{"formula": "ScCuIn", "sg": "P-62m", "xc": "r2SCAN", "net magnetization [μB/atom]": 0.00}
{"formula": "Ba3Br3P", "sg": "Pmmm, No. 47", "xc": "r2SCAN", "formation enthalpy [eV/atom]": -2.12}